Simulation summary

[GGA-PBE] Mg7Ti (Fm-3m): elastic constant C44 = 39.69 GPa, largest spin moment on one atom = 1.101 μB, Poisson's ratio (Hill average) = 0.272, longitudinal speed of sound in a polycrystal = 5.926 km/s, transverse speed of sound in a polycrystal = 3.318 km/s, elastic Debye temperature = 393.1 K